Simulation summary

Gd substituting for In in Ti2InN MAX phase (1 in 8) was studied in HSE06 hybrid DFT, where its spin polarization around the Fermi energy equals 3.35 %, its total magnetic moment per cell equals 10.62 μ_B and its highest spin moment of any atom equals 7.487 μ_B. ordered Cd0.375Zn0.625Se0.5Te0.5 in R3m was studied in PBEsol+U, where its calculated energy gap between occupied and unoccupied states equals 0.000 eV. Within r²SCAN+SOC, Mo5B2P in Fmmm is found to have a N(E) within ~0.4 eV of EF of 0.613 states/eV per atom. Within HSE03, TaAl(001) surface in I4_1/amd (10.7 Å film) is found to have a workfunction of 4.09 eV. A neutral Ta vacancy defect (site 1 of 3) in Ta5Mo in P4/mmm (24-atom cell, Mo-rich) was studied in r2SCAN meta-GGA, where its ΔEf equals 3.25 eV. Neutral B in an interstitial position in Y2Rh3Si in R-3m (24-atom cell) was studied in r2SCAN meta-GGA, where its N(E) within ~0.4 eV of EF equals 0.444 states/eV per atom. Within HISS, a neutral Ag vacancy defect (site 2 of 5) in Ag5CuSn2 in Fmm2 (32-atom cell) is found to have a N(E) within ~0.4 eV of EF of 0.241 states/eV per atom. Within r2SCAN meta-GGA, Ge substituting for Ga in ordered In0.75Ga0.25As in Amm2 (1 in 4) (remark: doubtful) is found to have a substitution energy of 1.31 eV. Within r²SCAN+rVV10, HfZrTiSnS8 in P2/m is found to have a calculated energy band gap of 0.28 eV. A neutral O interstitial in SrCoO6At in P312 (27-atom cell) was studied in DFT (PBEsol), where its total magnetic moment per cell equals 2.065 μ_B and its highest spin moment of any atom equals 0.722 μ_B. A neutral In interstitial in InB4PSb4 in I-4 (30-atom cell, from the pure elements) was studied in PET-MAD-S 1.6 (machine-learned potential), where its ΔEf equals 4.70 eV. Rh8Sn in I4/mmm was studied in DFT (PBEsol), where its N(E) within ~0.2 eV of EF equals 1.569 states/eV per atom, its G_VRH equals 117.5 GPa, its E_VRH equals 306.7 GPa, its c11 equals 438.2 GPa, its c12 equals 150.8 GPa and its c13 equals 197.6 GPa.